DFT results

When the reaction SiH4(g) → SiH3* + H* (dissociative adsorption) at the two atoms of the upper terrace's last dimer (bare Si and bare Si) on otherwise H-passivated Si(001)-2×1 surface with rebonded SB steps (periodic surface cell, 4.73 nm²) is calculated with RPBE//r2SCAN+rVV10 (remark: r2SCAN+rVV10 missed its lab check on barriers), the activation barrier (from the adsorbed state) is 0.14 eV, the transition-state energy (relative to the separated reactants) is 0.31 eV, the reverse barrier is 2.12 eV and the overall barrier (largest rise from any state to a later one) is 0.31 eV.
When the reaction O-H* + O-ZrCl3* → (O)2ZrCl2* + HCl (later ligand exchange; following O-H* + ZrCl4 → O-ZrCl3* + HCl; the grafted Zr is bonded to one O and one OH of the surface) on amorphous SiO2 with 4.1 OH groups per square nanometer (periodic surface cell, 1.45 nm²) is calculated with rev-vdW-DF2//r2SCAN+rVV10 (remark: r2SCAN+rVV10 missed its lab check on barriers; a higher saddle may lie on the way; one patch of a glass that a learned potential made; the saddle may be that of another motion), the activation barrier is 0.45 eV, the reverse barrier (from the adsorbed products) is 0.00 eV and the overall barrier (largest rise from any state to a later one, desorption included) is 0.70 eV.
When the reaction SiH4 → SiH3* + H* (opening one of the surface's Si-Ge bonds) on Si0.5Ge0.5(100)-(2×1) with the dangling bond of each dimer atom saturated by one Cl (simulation cell cross-section 1.22 nm²) is calculated with HSE06-D3(BJ)//r2SCAN+rVV10 (remark: r2SCAN+rVV10 missed its lab check on barriers; one random arrangement of the alloy), the activation barrier (from the adsorbed state) is 1.91 eV and the transition-state energy (relative to the separated reactants) is 1.73 eV.